First-principles data

HBr phase III (1 GPa) was studied in r2SCAN+D3(BJ) (remark: without LO-TO splitting), where its highest optical phonon frequency at Γ equals 2245 1/cm.